Calculations on La3Ag2NiGa2Sn (space group Cm, no. 8) with DFT-HSE06 yield a D(E) averaged from about 0.4 eV below to about 0.4 eV above EF of 0.520 states/eV per atom.